Calculated properties

vdW-DF-cx run on CoSeS (space group P213), (001)-oriented surface, film thickness 11.1 Å (remark: doubtful: it includes the strain energy of another functional's geometry) finished: γ_surf = 0.90 J m⁻²
vdW-DF3-opt2 run on Al5P2Sb3 (space group Imm2), (100) surface, 8.3 Å film (remark: doubtful: it includes the strain energy of another functional's geometry) finished: γ_surf = 0.75 J m⁻²